Computed values

r2SCAN gives cubic NbIrNi4 (F-43m, #216) a D(E) averaged from about 0.4 eV below to about 0.4 eV above EF of 1.025 states/eV per atom. HSE06 predicts that tetragonal CoPtPdNi (I-4m2, #119) has a theoretical band gap of 0.0 eV. r2SCAN gives the orthorhombic ordered Mg1.5Zn4.5Al(001) surface (Immm, #71) (t_film = 11.7 Å) a D(E) averaged from about 0.2 eV below to about 0.2 eV above EF of 0.318 states/eV per atom. PET-OMat-S+D3(BJ) (machine-learned potential) predicts that a neutral vacant Te site (Va_Te) in monoclinic Hg2TeBr3 (P21/c, #14) (24-site supercell, all Δμ = 0 relative to the elemental phases) has a defect formation enthalpy ΔHf of 1.2 eV.